Computed values

DFT (r2SCAN) gives the (111) monoclinic ZnSi2PN5 surface (Cm) (remark: may be polar) a surface energy γ of 2.26 J/m².

DFT (r2SCAN) gives the (010) orthorhombic Ho2Pt surface (Pnma) a surface energy γ of 1.17 J/m².

DFT (r2SCAN) predicts that the (01-15) surface of HfTi2Nb4Mo (R-3m) has a surface energy γ of 2.27 J/m².

DFT (r2SCAN) gives the (010) orthorhombic MgAlSbTe surface (Pna2_1) a surface energy γ of 0.37 J/m².

r2SCAN+rVV10 predicts that the (01-13) trigonal Sb2B3N3 surface (P321) has a surface energy γ of 1.20 J/m².

DFT (r2SCAN) gives the (310) surface of MgAgSb (F-43m) (remark: perhaps lowered by a distortion) a surface energy γ of 0.69 J/m².

r2SCAN+rVV10 predicts that the (10-11) rhombohedral Cs2MgP2O6 surface (R-3m) has a surface energy γ of 0.67 J/m².

r2SCAN+rVV10 predicts that the (12-32) rhombohedral CsSnH3 surface (R3m) has a surface energy γ of 0.15 J/m².

DFT (r2SCAN) gives the (103) orthorhombic GdReCo surface (Imma) a surface energy γ of 1.90 J/m².

r2SCAN+rVV10 predicts that the (01-11) trigonal Sb2Te surface (P-3m1) has a surface energy γ of 0.32 J/m².

DFT (r2SCAN) gives the (100) monoclinic KBiP2S6 surface (P2_1) a surface energy γ of 0.17 J/m².

DFT (r2SCAN) gives the (11-20) hexagonal Ca3Mg6SnGeSi3 surface (P6_3) a surface energy γ of 0.86 J/m².

DFT (PBEsol) predicts that the (10-10) surface of Be9O6N2 (P63/mmc) has a surface energy γ of 1.53 J/m².

r2SCAN+rVV10 gives the (011) orthorhombic CsAgCdTeSe surface (Pnma) a surface energy γ of 0.44 J/m².

r2SCAN+rVV10 gives the (010) surface of Ti3SeS5 (Pmn21) (another cut) a surface energy γ of 0.32 J/m².

DFT (r2SCAN) gives the (0001) hexagonal KBaBi surface (P6_3/mmc) a surface energy γ of 0.31 J/m².

DFT (r2SCAN) predicts that the (211) tetragonal Hf3Ge surface (P4_2/n) has a surface energy γ of 2.06 J/m².

DFT (r2SCAN) predicts that the (211) tetragonal B2AsP surface (I-42d) (remark: may be polar) has a surface energy γ of 1.86 J/m².

DFT (r2SCAN) gives the (201) tetragonal ordered Ge0.0625Si0.9375C surface (P-42m) a surface energy γ of 3.16 J/m².

r2SCAN+rVV10 gives the (20-1) monoclinic NaVCl6 surface (C2/c) (remark: perhaps lowered by a distortion) a surface energy γ of 0.23 J/m².

r2SCAN+rVV10 predicts that a (111)-oriented surface of triclinic (C2H6)(CH4)(HCl)2(PBrF2) (P1) (remark: perhaps lowered by a distortion) has a surface energy γ of 0.08 J/m².

DFT (r2SCAN) gives the (20-21) hexagonal BeWN2 surface (P6_3mc) (remark: may be polar) a surface energy γ of 2.64 J/m².

DFT-LDA predicts that the (10-13) trigonal ErMg2Hg3 surface (P-3m1) has a surface energy γ of 0.96 J/m².

DFT (r2SCAN) gives the (11-23) trigonal K6O surface (P-3m1) a surface energy γ of 0.05 J/m².

DFT (r2SCAN) predicts that the (11-20) trigonal Y3CNS surface (P3m1) has a surface energy γ of 1.73 J/m².

r2SCAN+rVV10 predicts that the (001) tetragonal Li5Te4I surface (I4/mmm) (remark: perhaps lowered by a distortion) has a surface energy γ of 0.20 J/m².

r2SCAN+rVV10 predicts that the (0001) hexagonal ZrPd2Be3 surface (P6/mmm) has a surface energy γ of 2.20 J/m².

r2SCAN+rVV10 predicts that the (102) tetragonal CdZnSn2As4 surface (I-4) has a surface energy γ of 0.76 J/m².

DFT (r2SCAN) gives the (113) surface of Nb5ReNi2B6 (Amm2) (no spin) a surface energy γ of 3.12 J/m².

DFT (r2SCAN) predicts that the (321) tetragonal SrSm2Se4 surface (I-42d) has a surface energy γ of 0.62 J/m².

r2SCAN+rVV10 gives the (110) surface of BeSi7B55As7 (P1) (remark: may be polar) a surface energy γ of 2.84 J/m².

DFT (r2SCAN) gives the (102) tetragonal HgAl2SiSb4 surface (I-4) a surface energy γ of 0.52 J/m².